r2SCAN predicts that IrP2 [C2/c] has a formation energy per atom of -0.81 eV/atom.

rev-vdW-DF2 gives (S2)(AsCl3) [P-1] a formation energy per atom of -0.47 eV/atom.

r2SCAN predicts that Zr7N8 [Fm-3m] has a bulk modulus K of 235 GPa.

r2SCAN predicts that V5Si3 (pentavanadium trisilicide) [I4/mcm] has a calculated density of 5.41 g/cm3, an E_hull (compound itself excluded from the hull) of 35 meV per atom, a cohesive energy of the solid of 5.26 eV/atom and a D(E_F) of 0.51 per eV per atom. When V5Si3 (I4/mcm) is measured, the density is 5.32 g/cm³ (tetragonal, calculated from X-ray cell).